Simulation summary

- MgCp2 adsorbed on fluorinated rutile SnO2(110), with 4.7 terminal F and 4.7 bridging F per nm², coverage 0.78 per nm², intact: r2SCAN+rVV10 (remark: partly dissociated, with a bond stretched by over 18%; the gap nearly closes, so it's sensitive to the cell and method; at best metastable, as a reacted form is lower in r2SCAN+rVV10) net Bader charge on the adsorbate 1.15 e, vacuum level shift on adsorption -2.51 eV, magnitude of the adsorbate's Hirshfeld spin moment 0.83 μB